Simulation summary

We ran GGA-PBEsol on the (21̄1̄1) facet of CHf₆N₂ (No. 162) and found that its work function is 4.02 eV.
When the (104) facet of Hf₅Zn₃ (No. 123) is calculated with r²SCAN, the work function is 4.35 eV.
We ran r2SCAN+rVV10 on the (011̄5) facet of Cu₃Mg₂Rh (No. 166) and found that its work function is 4.24 eV.
We ran r²SCAN on the (112) facet of PtYZn (No. 62) and found that its work function is 3.66 eV.
When the (105) facet of CuPd₄ (No. 139) is calculated with r²SCAN, the work function is 5.13 eV.
When the (013) facet of N₂OTi₆ (No. 58) is calculated with r2SCAN+rVV10, the work function is 3.19 eV.
We ran RPBE on the (112̄0) facet of Co₃Fe₂Ge (No. 164) and found that its work function is 4.59 eV.
When the (101̄0) facet of Pt₂Sn₃ (No. 194) is calculated with r2SCAN+rVV10, the work function is 4.59 eV.
When the (010) facet of NbSnTi₂ (No. 63) is calculated with r²SCAN, the work function is 4.45 eV.
When the (114) facet of B₂HfNi₂ (No. 139) (spin-unpolarized) is calculated with r²SCAN, the work function is 4.14 eV.
We ran r²SCAN on the (102) surface of YNbN2 (Pnma) and found that its work function is 2.33 eV.
We ran r2SCAN+rVV10 on the (113) facet of SiY₂Zn₅ (No. 11) and found that its work function is 4.00 eV.
We ran r²SCAN on the (11-21) surface of C40 NbSi2 (P6222) and found that its work function is 4.32 eV. In experiments on NbSi2 (P6222), the work function is 4.34 eV.
When the (112̄6) facet of Ca₂GePd₃ (No. 166) is calculated with r2SCAN+rVV10, the work function is 3.30 eV.
When the (201̄) facet of CoGaGe (No. 11) (spin-unpolarized) is calculated with r²SCAN, the work function is 4.76 eV.
When the (0001) facet of N₂WY (No. 194) is calculated with r²SCAN, the work function is 3.20 eV.
When the (310) surface of Cr4Re (I4/m) is calculated with r²SCAN, the work function is 4.92 eV.
We ran r²SCAN on the (101) facet of PtSnSr (No. 62) and found that its work function is 2.49 eV.
When the (105) facet of BiO₂Zr₂ (No. 139) is calculated with r²SCAN, the work function is 4.12 eV.
We ran r²SCAN on the (100) facet of potassium hexaboride (No. 221) and found that its work function is 1.75 eV.
We ran r²SCAN on the (011) facet of Co₂GaNd₂ (No. 71) and found that its work function is 2.70 eV.
We ran r²SCAN on the (213) facet of Mo₂Ta (No. 139) and found that its work function is 3.98 eV.
When the (311) surface of Nb5Mo (C2/m) is calculated with r²SCAN, the work function is 4.55 eV.
When the (110) facet of AgCu₇ (No. 225) is calculated with r²SCAN, the work function is 4.48 eV.